{"compound": "non-crystalline InGaZnO4 formed by cooling at 270 kelvin per picosecond", "system": "H atom (neighbours Ga at 1.59 Å (which has 4 O); nearest O at 2.49 and 2.60 Å) at an O vacancy holding one H (charge -1; as H on metal; the missing O was bonded to 2 In and 2 Ga; nearest metals Ga at 1.8 Å, Ga at 2.3 Å, In at 2.5 Å, Zn at 3.4 Å and In at 3.5 Å)", "method": "HSE06 on r²SCAN geometries", "remark": "such values missed their lab check, which had only other elements; a learned potential made the glass; the structure isn't a minimum in HSE06; it may ionize in a larger cell; metals trap two of the electrons, and in HSE06 such forms are almost never as stable as charge +1; includes a lasting rearrangement of the glass", "quadrupole coupling C_Q of ²H [MHz]": 0.060, "field-gradient asymmetry η": 0.15}